Within harmonic transition-state theory on rev-vdW-DF2, the reaction Rh(CH2CHCHCH2)(Cp)* → Rh(CH2CHCHCH2)* + (Cp)* on Rh(111) precovered with 10.2 O per nm² (1.57 nm² of surface per periodic cell) (remark: this method missed its lab check on clean surfaces' barriers; the saddle has no imaginary mode on a rigid slab; may be too fast, as any rise to the separated fragments isn't counted) is found to have a log10 of the reaction probability per collision from the gas (300 °C, if the layer doesn't block it) of 0.0. Within harmonic transition-state theory on optB88-vdW//rev-vdW-DF2, the reaction Ir(C2H4)2(Cp)* → Ir(cyclo[CCHCHCHCH])(C2H4)2* + H* on Ir(211) precovered with 1.6 (Cp) per nm² (1.82 nm² of surface per periodic cell) (remark: the same calculation in rev-vdW-DF2 missed its lab check on clean surfaces' barriers; may be too fast, as any rise to the separated fragments isn't counted) is found to have a log10 of the reaction probability per collision from the gas (300 °C, if the layer doesn't block it) of 0.0.